Computed values

Task: estimate the PBEsol result for rosiaite-type calcium metaantimonate.
Answer: density ρ 5.23 g/cm^3 and formation energy ΔE<sub>cp</sub> relative to the most competing phases -85 meV/atom

Task: estimate the r2SCAN result for tetragonal HfCuGe<sub>2</sub> [P4/nmm, No. 129].
Answer: density ρ 9.99 g/cm^3, formation energy ΔE<sub>cp</sub> relative to the most competing phases -5 meV/atom, cohesive energy per atom 4.94 eV/atom and D(E<sub>F</sub>) 0.36 per eV per atom